TbAl3Cl12 [#151] / r2SCAN+rVV10 / energy separation ΔE to the next valence band: 0.00 eV
Ra2DyCu2CoO7 [Pmmm] / r2SCAN+U / distance between the nearest cobalt and oxygen atoms: 1.80 angstrom / distance between the nearest copper and oxygen atoms: 1.94 angstrom / distance between the nearest dysprosium and oxygen atoms: 2.40 angstrom / distance between the nearest radium and oxygen atoms: 2.78 angstrom
LaPt2Ga5 [#71] / r2SCAN meta-GGA / N_5d(E_F) of La in states/(eV·La atom): 0.37 / N_4f(E_F) of La in states/(eV·La atom): 0.13 / N_5d(E_F) of Pt in states/(eV·Pt atom): 0.17 / N_4s(E_F) of Ga in states/(eV·Ga atom): 0.041 / N_4p(E_F) of Ga in states/(eV·Ga atom): 0.20
SbOSe [#5] / r2SCAN+rVV10 / in-plane electron mass: 0.47 m_0 / electron density-of-states effective mass: 0.83 m_0 / conduction band effective density of states N_c at 300 K: 1.9e+19 cm⁻³ / E_CB2 − E_CB1: 0.62 eV / hole effective mass: 0.70 m_0 / effective mass of holes within the layers: 0.91 m_0
Mg2Rh12B7 [P-6] / r2SCAN meta-GGA / width of the hyperbolic frequency range: 0.00 eV / average interband ε₂ between 800 and 2500 nm: 51
CaLaY2Te4 [P2/m] / r2SCAN+rVV10 / distance between the nearest yttrium and tellurium atoms: 3.06 angstrom / distance between the nearest calcium and tellurium atoms: 3.15 angstrom / distance between the nearest lanthanum and tellurium atoms: 3.20 angstrom
Cs3AcTa2O8 [#164] / r2SCAN meta-GGA / V_zz(Ac): -9.47 ×10²¹ V/m² / actinium electric field gradient (EFG) asymmetry parameter: 0.00 / V_zz(Ta): -4.64 ×10²¹ V/m² / tantalum electric field gradient (EFG) asymmetry parameter: 0.00 / magnitude of C_Q(Ta): 356 MHz / highest Ta NQR frequency: 76.2 MHz
CoNi4Pd3 [#139] / r2SCAN meta-GGA / bare Drude plasma energy: 5.67 eV / smallest principal value of unscreened ħω_p: 5.38 eV / LSPR quality factor −ε′/ε″ (λ = 633 nm): 0.89 / solar absorptance α_s (opaque): 25 % / luminous transmittance of a 10 nm thick film: 22 % / width of the hyperbolic frequency range: 0.00 eV
CsHgScSe3 [#63] / r2SCAN+rVV10 shifted to the HSE06 gap / static refractive index n(0): 2.55 / optical dielectric constant: 6.51 / 589 nm refractive index: 2.86 / birefringence Δn at long wavelengths: 0.327 / refractive-index anisotropy at 589 nm: 0.533 / direct optical absorption onset E_onset at 1 μm⁻¹: 2.39 eV
Li2ZnH4 [#62] / r2SCAN meta-GGA / hull distance: 0.0 meV atom⁻¹ / cohesive energy (E_coh): 2.28 eV/atom / density ρ: 2.08 g/cm^3
CaAu2Zn [R-3m] / r2SCAN meta-GGA / electronic density of states N(E_F) with SO coupling: 0.40 per eV per atom
CaSe2 [#140] / r2SCAN meta-GGA / average volume per atom: 25 Å³/atom
Sr2Au2BiSb [#187] / r2SCAN+rVV10 / magnitude of C_Q(Bi): 518 MHz / highest Bi NQR frequency: 86.3 MHz / V_zz(Sb): -26.8 ×10²¹ V/m² / antimony electric field gradient (EFG) asymmetry parameter: 0.00 / magnitude of C_Q(Sb): 351 MHz / highest Sb NQR frequency: 105 MHz
Ni5Cu7 [C2/m] / r2SCAN meta-GGA / highest spin moment in any atom-centred sphere: 0.55 μ_B
Y2Co2Ge2C [C2/m] / r2SCAN meta-GGA / V_zz(Y): -2.46 ×10²¹ V/m² / yttrium electric field gradient (EFG) asymmetry parameter: 0.47 / V_zz(Co): 3.68 ×10²¹ V/m² / cobalt electric field gradient (EFG) asymmetry parameter: 0.33 / magnitude of C_Q(Co): 37.4 MHz / highest Co NQR frequency: 7.93 MHz
CsLiAc2S4 [#63] / HSE06 hybrid DFT / theoretical min. direct gap: 3.10 eV / theoretical electronic band gap E_g with SOC included: 3.06 eV / theoretical minimum vertical band gap in the presence of SOC: 3.10 eV